rev-vdW-DF2 gives Mo4S2Te3Se3 (space group Pm) an electron effective mass of 0.63 m_e. HSE03 predicts that a 2D sheet of HfPtS3Se (space group Pm, #6) (thickness of 2 layers) has an electron effective mass of 0.38 m_e. r²SCAN+rVV10 gives a 2D sheet of Sn3O4 (tritin tetraoxide) (space group P2_1/c, #14) (thickness of 2 layers) an electron effective mass of 0.46 m_e. rVV10 gives a sheet of W2Mo3S6Se4 (space group Cm) (2 layers) an electron effective mass of 0.57 m_e. AK13 gives CaMgSn2P4O16 (space group C2/m, #12) an electron effective mass of 0.99 m_e. r²SCAN-L gives ordered In0.75Ga0.25Se0.75S0.25 (space group Pmc2_1, #26) an electron effective mass of 0.15 m_e. r²SCAN+D3(BJ) gives ordered In0.875Ga0.125Se0.625S0.375 (space group Pm, #6) an electron effective mass of 0.15 m_e. HLE17 predicts that Be2CdSe3 (space group Fdd2) has an electron effective mass of 0.25 m_e. r²SCAN gives CuBiO3 (space group P2_1/c, #14) (remark: doubtful) an electron effective mass of 1.35 m_e. r²SCAN+D3(BJ) gives ZrW2O8 (zirconium tungstate) (space group P-3m1, #164) (remark: doubtful: it relaxed to a cell whose proportions differ from the given one's by over 8%) an electron effective mass of 0.81 m_e. r²SCAN predicts that ordered LiMg0.5Zn0.5N (space group R3m, #160) has an electron effective mass of 0.22 m_e. r²SCAN gives Tl2NiBr4 (space group P4/mmm) an electron effective mass of 0.97 m_e.